Calculated properties

1. SrPbO2 (P21/c), (010) facet: DFT-r2SCAN surface energy γ 0.41 J/m²
2. Ba3TiNb4O15 (Pc), (100) surface: DFT-r2SCAN surface energy γ 0.78 J/m²
3. Pd5B (P21/c), (021) surface: DFT-r2SCAN surface energy γ 1.67 J/m²
4. Sc4Pd2In5 (Pbam), (120) facet: DFT-r2SCAN surface energy γ 1.19 J/m²
5. Li2SiSe3 (Cmc21), (010) facet: DFT-r2SCAN surface energy γ 0.31 J/m²
6. BaBi2Nb2O9 (I4/mmm), (103) facet: DFT-r2SCAN (remark: perhaps lowered by a distortion) surface energy γ 0.79 J/m²
7. stannite-type Cu2CdSiTe4, (102) facet: DFT-r2SCAN surface energy γ 0.38 J/m²
8. CaAl2O4 (P21/m), (001) facet: r2SCAN+rVV10 surface energy γ 1.46 J/m²
9. PrBO3 (Pnma), (211) surface: DFT-r2SCAN surface energy γ 0.97 J/m²
10. SnGe3 (P-4m2), (112) facet: DFT-r2SCAN surface energy γ 0.94 J/m²
11. HfO2 (Pbcn), (021) facet: DFT-r2SCAN surface energy γ 1.61 J/m²
12. LaRhGe2 (Cmcm), (001) surface: DFT-r2SCAN surface energy γ 1.12 J/m²
13. Cs2CdSnTe4 (I-42m), (301) facet: DFT-r2SCAN surface energy γ 0.25 J/m²
14. Zr2NiGe2 (C2/m), (112) facet, non-spin-polarized: DFT-r2SCAN surface energy γ 1.85 J/m²
15. LuCu2O4 (I41/a), (211) facet: DFT-r2SCAN surface energy γ 1.37 J/m²
16. LaB2C2 (P4/mbm), (001) surface: DFT-r2SCAN surface energy γ 1.50 J/m²
17. Sc5Ga2Sb (I4/mcm), (114) facet: r2SCAN+rVV10 surface energy γ 1.42 J/m²
18. La6ZnSi2 (P-62m), (11-21) surface: DFT-r2SCAN surface energy γ 0.84 J/m²
19. Zr5Ge4 (P41212), (210) facet: DFT-r2SCAN surface energy γ 1.77 J/m²
20. SrLaO2(O2) (Cm), (010) surface: DFT-r2SCAN surface energy γ 0.75 J/m²
21. SnSe5 (C2/m), (401) facet: DFT-r2SCAN (remark: may be polar) surface energy γ 0.13 J/m²
22. LiNb2O5 (Cmcm), (023) facet: DFT-r2SCAN surface energy γ 0.84 J/m²
23. LiSrVF6 (P-31c), (20-21) facet: DFT-r2SCAN (remark: may be polar) surface energy γ 0.56 J/m²
24. Fe4Zn (Fmmm), (001) facet: DFT-r2SCAN surface energy γ 1.74 J/m²